First-principles data

Formula; Symmetry; System; Theory; Remark; Result; experiment
cubic KCl (100)/orthorhombic As2O5 (100) stack; -; -; r²SCAN+rVV10; -; "W_sep 0.362 J m⁻²; minimum distance across the interface d_min 1.71 angstrom; dipole-induced potential shift at the interface -1.30 eV"; -
tetragonal CuInSe2 (110) on top of tetragonal CuGaSe2 (110); -; -; r²SCAN+rVV10 with HSE06 band edges; -; "VBO (CuInSe2 relative to CuGaSe2) 0.0641 eV; CBO (CuInSe2 relative to CuGaSe2) -0.558 eV"; -
rhombohedral BaTiO3; -; -; DFT (r2SCAN); -; computed band gap E_g 2.87 eV; BaTiO3 (tetragonal, P4mm): band gap = 3.2 eV
Sc3InO; Pm-3m; partner: Mg(0001); r²SCAN+rVV10; -; "work of adhesion to Mg(0001) (r2SCAN+rVV10) 2.05 J m⁻²; ratio of work of adhesion to work of cohesion for the interface with Mg(0001) (DFT, r2SCAN+rVV10) 1.45"; -
Ir3In/Al2O3; -; -; r²SCAN with HSE06 band edges; "a learned potential made the glass; doubtful"; p-type Schottky barrier 3.95 eV; -
TiO2 (100) [P4_2/mnm]/monoclinic ZrO2 (110) stack; -; -; r²SCAN+rVV10; -; "W_sep 1.17 J m⁻²; minimum distance across the interface d_min 1.84 angstrom; dipole-induced potential shift at the interface 1.36 eV"; -
cubic Li2Te (110)/tetragonal HgCdTe2 (100) [zincblende (110)] stack; -; -; r²SCAN+rVV10; -; "W_sep 0.724 J m⁻²; minimum distance across the interface d_min 2.78 angstrom; dipole-induced potential shift at the interface -0.416 eV"; -
P-6m2 WC(10-11) on I4/mcm CuAl2(101); -; -; r²SCAN+rVV10; -; "W_sep 3.56 J m⁻²; minimum distance across the interface d_min 2.10 angstrom; ΔΦ (WC relative to CuAl2) -0.488 eV"; -